Simulation summary

Within PBEsol, monolayer NbOI2 in the NbOI2-type structure (in a form with no polar shift, on the polar form's lattice) (remark: not checked against measurements) is found to have an energy change on going from the polar form to this one of 0.37 meV per 8-atom cell. The reaction H* + H* → H2(g) (recombinative desorption) at two top atoms that surface each other across a trough (Ge-H and Ge-H) on hydrogen-terminated Ge(110) surface (1.36 nm² surface cell) was studied in RPBE//r²SCAN+rVV10 (remark: r2SCAN+rVV10 missed its lab check on barriers), where its energy barrier equals 1.50 eV and its reverse barrier height with respect to the products in their adsorbed state equals 0.23 eV. A Cl atom (in Cl3H2Hf2O3; bonded to Hf; accepting an H bond from O; one of 3 alike) of the adsorbed product of the step Hf-O-H* + HfCl4 → Hf-O-HfCl3* + HCl (earlier: HfCl4 binds at O-H and loses Cl as HCl, then H2O replaces the grafted group's Cl with OH, releasing HCl (three times)) on α-cristobalite SiO2(101) with 4.9 single silanols per nm² (coverage 0.61 per nm²) was studied in r²SCAN ΔSCF on r²SCAN+rVV10 geometries (remark: not checked against measurements; the product may have lower forms), where its Cl 2p3/2 core-electron binding energy shift (ΔCEBE) relative to Cl bound to Hf in an isolated HfCl4 molecule equals -1.42 eV, its Cl 2p3/2 CLS in the initial-state approximation, relative to Cl bonded to Hf in isolated HfCl4 molecules equals -0.75 eV and its final-state term of ΔBE(Cl 2p3/2) vs. gas-phase HfCl4 (reference Cl bonded to Hf) equals -0.67 eV. Within ωB97X-D3(BJ), gaseous MoOF2⁺ (doublet, cation of: difluorooxomolybdenum) is found to have a Hirshfeld charge q(Mo) of 1.36 e, a Hirshfeld charge q(O) of -0.13 e, a Hirshfeld charge per F atom of -0.12 e, an integrated spin density on the Mo atom (Hirshfeld partitioning) of 0.93, an integrated spin density on the O atom (Hirshfeld partitioning) of -0.01 and a Hirshfeld spin population per F atom of 0.04. A surface Cu atom (bonded to 9 Cu, and to Cl of the adsorbate; level with the adsorbate-free surface's top heavy atom) beside intact adsorbed BCl2 on clean (111) surface of copper (coverage 1.14 × 10¹⁴ cm⁻²) was studied in RPBE ΔSCF on r²SCAN+rVV10 geometries (remark: its lab check passed, but had no case like this), where its Cu 2p3/2 core-electron binding energy (CEBE) from EF on a scale anchored to one measured line equals 932.54 eV and its Cu 2p3/2 relative binding energy (substrate line set to zero) equals -0.27 eV. Within HSE06 on r²SCAN geometries, an O atom (bonded to 2 In, 1 Ga and 1 Zn; to 2 In and 1 Ga without the defect; 2.80 Å from the defect) at interstitial H (charge -1; as H on metal; nearest metals Zn at 1.8 Å, In at 1.8 Å, In at 2.8 Å, Ga at 2.9 Å and In at 3.0 Å) in amorphous In-Ga-Zn-O (In:Ga:Zn = 4:1:1) (remark: such values missed their lab check; a learned potential made the glass; usually not the lowest form at this charge) is found to have a ¹⁷O QCC (C_Q) of -4.05 MHz. surface decomposition of HCHO* to CH2* + O* on the Si termination of CoSi2(111) was studied in optB88-vdW//rev-vdW-DF2 (remark: not checked against measurements), where its reaction energy for separately adsorbed reactants and products equals -0.46 eV. a 5-atom Ir cluster on the bare AlN(10-10) surface (unreacted on the surface) was studied in rev-vdW-DF2 (remark: the same calculation in r2SCAN+rVV10 missed its lab check; a larger cell may hold a lower, longer shape), where its energy of the heaped or upright form less the flat-lying form equals -0.31 eV. layered hexagonal ZnO, held flat (-1% biaxial strain relative to the wurtzite phase's (0001) plane) was studied in HSE06 on r²SCAN+rVV10 geometries (remark: this method missed its lab check), where its theoretical VBM–CBM gap equals 2.9 eV. Within ωB97M-V//ωB97X-D3(BJ), gas-phase NO⁺ formation via e⁻ + Fe(CO)2(NO)2 → Fe(CO)2(NO) + NO⁺ + 2e⁻ (remark: not checked against measurements; spin-contaminated) is found to have a minimum energy thermochemically required for the reaction at 0 K of 10.91 eV. Mn at the coincidence interface of Cu(111) with Si-terminated 3C-SiC(111) (substituting on the most compressed Cu site, one solute atom per 0.72 nm², matched at 13:9 surface cells, rotated by 13.9°, SiC strained by -1.4% and -1.4%) was studied in r2SCAN (remark: not checked against measurements; an idealized interface, with no sites tried inside the SiC), where its impurity segregation energy with respect to the substitutional position in bulk Cu (negative = attractive) equals 0.03 eV. the surface reaction CH3CNHCH2_ads → CH3CNHCH_ads + H_ads on single-crystal Ir(111) was studied in rev-vdW-DF2, where its transition-state C–H bond length for the bond being broken equals 1.40 Å, its magnitude of the imaginary vibrational wavenumber at the saddle point, slab kept rigid equals 527 1/cm, its Bader charge on the adsorbate in the transition state (net) equals 0.02 e and its ΔE_ZPE‡ for the forward reaction equals -0.14 eV. Within r2SCAN, V_O filled by one H in amorphous InGaZnO4 (cooling rate = 270 K/ps) (q = -1, d(H–Zn) = 1.55 Å, 1.88 Å, d_min(H···O) = 2.43 Å) (remark: a learned potential made the glass; this method's wavenumbers just missed their lab check) is found to have a highest harmonic vibrational frequency of H of 1852 1/cm and a Bader charge of H of -0.40 e. a shorted capacitor of tetragonal (P4mm) BaTiO3 (001) between Au(001) electrodes (17 cation planes thick, ending in TiO2, fcc Au strained to fit the film, abrupt single-domain model) was studied in r²SCAN+rVV10 (remark: not checked against measurements; carriers spilled into the film in r2SCAN+rVV10, so barriers and fields reflect a pinned band edge, not the interface), where its zero-field out-of-plane polarisation of the structure at the centre of the film equals 19.9 μC/cm². Within PBE0-D3(BJ)/SMD//B3LYP-D4, the aqueous cleavage of the Si-N bond of Si(NH2)2F-NHSiH3 (a cluster model of silicon nitride) by two HF (3 further explicit waters, etchant at 1 mol/L, its parts already together, associative path) (remark: this method missed its lab check) is found to have a reactant-complex free energy at 25 °C, referenced to the free reactants of -1.8 kJ mol⁻¹, a ΔG at 25 °C from the separated reactants to the first transition state (Si–F bond formation with hydrogen transfer) of 14.5 kJ mol⁻¹, a relative Gibbs energy of intermediate 1 (adduct, 25 °C, separated reactants = 0) of -40.7 kJ mol⁻¹, a ΔG of TS2 vs. separated reactants (H transfer, 25 °C) of -38.1 kJ mol⁻¹, a Gibbs free energy of the second intermediate (adduct) relative to the separated reactants at 25 °C of -56.2 kJ mol⁻¹ and a Gibbs energy ΔG at 25 °C of the third intermediate (an adduct) referenced to infinitely separated reactants of -105.9 kJ mol⁻¹. The reaction Si-O + HBr → Si-Br + H-O of one molecule with one Si-O bond in organosilicate glass (SiCOH) with one methyl group to each Si (modelled as Si22C22O33H66) (at one 1.64 Å bond picked for a low transition state, with the attacked Si bonded to O at 1.61, O at 1.64, O at 1.64 and C at 1.84 Å, and the leaving O to 2 Si at an angle of 127° to the bond, before the molecule comes) was studied in r²SCAN+rVV10 (remark: the glass is a bond-switching model), where its net Bader charge of the silicon atom under attack equals 3.15 e and its AIM charge on the departing oxygen atom equals -1.64 e. Within B2GP-PLYP-D3(BJ)//ωB97X-D3(BJ), the gas-phase dissociative ionization e⁻ + Et2S → CH3CH2S + C2H5⁺ + 2 e⁻ (parent molecule: diethyl sulfide) (remark: not checked against measurements) is found to have a minimum energy thermochemically required for the reaction at 0 K of 11.03 eV. Within r²SCAN+rVV10//rev-vdW-DF2, CH2OH* → CH2* + OH* on W(110) (remark: the same calculation in rev-vdW-DF2 missed its lab check) is found to have an activation barrier relative to the adsorbed reactant of 0.21 eV. Within r²SCAN+rVV10, C5Me5H adsorbed on hydroxylated α-Al2O3(0001), with 15.3 bridging OH per nm² (adsorbed as the whole molecule, 0.73 per square nanometre) is found to have a substrate deformation energy E_def,sub of 0.02 eV, an adsorbate deformation energy of 0.01 eV, an interaction energy of the deformed adsorbate and surface of -1.03 eV and a nonlocal dispersion contribution to the adsorption energy of -0.58 eV. Within HSE06 + a hydrogenic model with r²SCAN's band mass, a Na atom occupying a Ge lattice site in α-germanium monotelluride (remark: spin-orbit coupling matters here, and is left out; this method missed its lab check) is found to have a (-/0) thermodynamic transition level above the valence band edge of 0.00 eV and a (-/0) thermodynamic transition level below the conduction band edge of 0.73 eV. The Li interstitial in polar orthorhombic zirconium dioxide (atoms exchanged with reservoirs of the pure elements) was studied in rev-vdW-DF2 with HSE06 band edges (remark: a lower state may be missing; not checked against measurements), where its defect formation energy at mid-gap equals -0.58 eV and its defect charge state q (EF at midgap) equals 1 e. Within r2SCAN, an As dangling bond (backed by one Al, one Ga and one In) with added OH near the interface of Al2O3 on As-terminated In0.5Ga0.5As(001) (within In0.5Ga0.5As at 0.8 Å from interface 2, formed by Al2O3 and the lower In0.5Ga0.5As(001) surface terminated by arsenic) (remark: one site in one model; the defect moves or rebonds away from this site; the site was built around H, so may be tight; a lower structure may be missing; the passivant doesn't stay bonded at the defect; not checked against measurements) is found to have a binding energy (positive if bound) relative to a free OH radical (Fermi level at the VBM of In0.5Ga0.5As) of 3.31 eV and a binding energy (positive if bound) relative to a free OH radical (Fermi level at mid-gap of In0.5Ga0.5As) of 3.51 eV. thermal ALD of RhSi on Si-terminated MnP-type RhSi(011) (axes b < a < c) from Rh(acac)3, then SiHCl3, then H2 (doses: 10 Pa for 2 s then 100 Pa for 10 s then 100 Pa for 10 s, with 5 s purges, acac: acetylacetonate) was studied in a mean-field microkinetic model on r²SCAN+rVV10//rev-vdW-DF2 (worse than guessing on published processes) (remark: this model missed its lab check; growth from the precursor alone may be false; the model has no sink for the precursor's carbon, so any that stays limits growth; some by-products' volatility is assumed; self-limited growth, with solid SiO2 favoured), where its net Rh gain per ALD cycle at a substrate temperature of 400 °C equals 2.0 atoms/nm² and its net Si gain per ALD cycle at a substrate temperature of 400 °C equals 2.0 atoms/nm². Within harmonic transition-state theory on RPBE//rev-vdW-DF2, HCOOH* → CHOH* + O* on ethylbenzene-precovered Mo(110) (1.7 molecules/nm²) (1.75 nm² cell, PhEt: ethylbenzene) (remark: the search may have missed a lower arrangement of the layer) is found to have a 200 °C forward rate constant, log10(k/s⁻¹) of 8.7, a 300 °C forward rate constant, log10(k/s⁻¹) of 9.5, a 400 °C forward rate constant, log10(k/s⁻¹) of 10.1 and a log10 of the reverse rate constant in s⁻¹ at 300 °C, per site at unit coverages of -2.1. the gas-phase dissociation SiMeBr3 → SiBr3 + CH3 was studied in ωB97M-V//ωB97X-D3(BJ) (remark: not checked against measurements), where its bond cleavage energy at 0 K equals 3.91 eV. Within PBEsol at r²SCAN's lattice, a Si atom occupying a N lattice site in wurtzite gallium(III) nitride (charge 0, Cs but nearly C3v symmetry, local vibrational mode: the highest of 3, mainly a stretch of Ga-Si, in a phonon gap) (remark: its lab check passed, but had no case like this) is found to have a harmonic vibrational wavenumber of 479 1/cm. An O atom (bonded to 1 In and 2 Ga; 3.63 Å from the defect) at interstitial H (charge -1; as a hydroxyl; nearest metals In at 2.7 Å, In at 2.7 Å, Ga at 2.9 Å, In at 3.0 Å and In at 3.0 Å) in a-InGaO (In:Ga = 1:1) was studied in r2SCAN (remark: not checked against measurements; a learned potential made the glass; metals trap two of the electrons, and in HSE06 such forms are almost never as stable as charge +1; without the cell's charged background, about 0.2 eV higher per unit of positive charge; with the core hole its sign may differ), where its initial-state chemical shift of the O 1s binding energy from its mean in the defect-free film equals 0.06 eV and its O 1s BE shift (initial state only, same atom, defective minus pristine) equals 0.12 eV. Within r²SCAN+rVV10, a C atom (bonded to 3 H and C) of gaseous (1,5-cyclooctadiene)(ethylcyclopentadienyl)iridium (Ir(EtCp)(cod)) (molecule in vacuo) is found to have a bond distance R(C–H) of 1.09 Å and a C–C bond length of 1.52 Å. Within transition-state theory on PBEsol with r²SCAN+rVV10's prefactor, a single Mo adatom on bare MgO(100) (remark: the same calculation in r2SCAN+rVV10 missed its lab check on barriers) is found to have an adatom hop rate per path along the easy diffusion direction at 25 °C of 7.5e+08 s⁻¹, an adatom hop rate per path along the easy diffusion direction at 100 °C of 3.1e+09 s⁻¹, an adatom hop rate per path along the easy diffusion direction at 250 °C of 1.5e+10 s⁻¹ and an adatom hop rate per path along the easy diffusion direction at 400 °C of 3.7e+10 s⁻¹. Within r²SCAN with HSE06 band edges, the H interstitial in cubic aluminum arsenide is found to have a highest thermodynamically stable charge state of 1 e and a lower end of the stable charge-state range of -1 e. Within r²SCAN+rVV10, zinc blende Al0.67Sc0.33N with compensating cation and N vacancies on 2.08% and 2.08% of their respective sites (0 GPa, Al31Sc16N47 quasirandom supercell, single configuration) is found to have a unit-cell volume per cation site of 23.36 Å^3. An In atom (neighbours O at 2.16, 2.17, 2.20, 2.25 and 2.26 Å; H at 1.86 Å; nearest metal In at 3.16 Å; 1.86 Å from the defect) at interstitial H (charge -1; as H on metal; nearest metals In at 1.9 Å, In at 2.1 Å, In at 3.0 Å, Zn at 3.3 Å and Ga at 3.6 Å) in amorphous In-Ga-Zn-O (In:Ga:Zn = 4:2:3) was studied in r²SCAN ΔSCF (remark: not checked against measurements; a learned potential made the glass; usually not the lowest form at this charge; without the cell's charged background, about 0.2 eV higher per unit of positive charge), where its ΔEB(In 3d) with respect to the pristine-film In average equals -0.42 eV.